Computed values

We ran r2SCAN+SOC on Ir substituting for Nb in a sheet of PdNb2Te6 (1 in 6) (remark: doubtful) and found that its vacuum work function is 4.70 eV.
We ran MS-B86bl on a (100)-oriented surface of CaBe2Ge2-type SrPd<sub>2</sub>Sb<sub>2</sub> (13.9 Å slab) and found that its vacuum work function is 3.88 eV.
When a (001)-oriented surface of orthorhombic Ta<sub>5</sub>W<sub>6</sub>Mo [Immm, no. 71] (13.5 Å slab) is calculated with HSEsol, the vacuum work function is 4.96 eV.
When a (110)-oriented surface of cubic TaTcIrAl [F-43m, no. 216] (8.7 Å slab) is calculated with rev-vdW-DF2, the vacuum work function is 4.94 eV.
We ran LDA on a (11-20)-oriented surface of hexagonal SrPtSb [P-6m2, no. 187] (4.5 Å slab) and found that its vacuum work function is 3.96 eV.
When a (110)-oriented surface of tetragonal NbIr<sub>8</sub> [I4/mmm, no. 139] (11.6 Å slab) is calculated with r2SCAN+SOC, the vacuum work function is 5.28 eV.
Experiment gives WO2 (P21/c) a work function of 4.95 eV. When a (110)-oriented surface of cubic WO<sub>2</sub> (tungsten dioxide) [Fm-3m, no. 225] (6.9 Å slab) is calculated with r2SCAN, the vacuum work function is 4.03 eV.
When neutral V<sub>Lu</sub> in a sheet of LuScS<sub>2</sub>Br<sub>2</sub> (36-atom simulation cell) is calculated with PBEsol (remark: doubtful), the vacuum work function is 6.71 eV.
When a (101)-oriented surface of tetragonal NiAu<sub>2</sub>Zn<sub>3</sub> [P4/mmm, no. 123] (8.6 Å slab) is calculated with r2SCAN+rVV10, the vacuum work function is 4.46 eV.
We ran PBEsol on a slab model of the (110) surface of SrFeN<sub>2</sub> (ca. 9 Å thick, in the ordered crystal's own setting, outermost N sites occupied by As) and found that its vacuum work function is 3.18 eV.
When the (110) surface of Mg3PdAu [Cmcm] (9.0 Å film) is calculated with HSE06, the vacuum work function is 3.83 eV.
When the (100) surface of MnCo3 [I4/mmm] (5.2 Å film) is calculated with r2SCAN, the vacuum work function is 4.42 eV.